Computed values

Formula	Space group	Case	Method	Result
full-Heusler MnRu₂Ge	-	-	r2SCAN meta-GGA	energy of formation -0.35 eV/atom
Al14As3P11	P3	(11-20) surface	r2SCAN+rVV10	surface energy 1.04 J/m2